DFT results

formula; symmetry; case; method; result
FeNiTe; P-3m1; -; rVV10; "lattice constant a 4.059 Å; lattice constant c 7.746 Å; density 7.275 g/cm³; mean distance to the nearest neighbour 2.513 Å; mean spacing of the layers 7.746 Å"
monoclinic Sc-Ni-Zn compound Sc3NiZn2; C2/m; Fe(Ni), 1 out of 4; r2SCAN; "lattice constant a 4.642 Å; lattice constant b 13.77 Å; lattice constant c 3.267 Å; mean distance from the doped site to its 8 nearest neighbours 2.743 Å; change in volume per atom -0.296 %"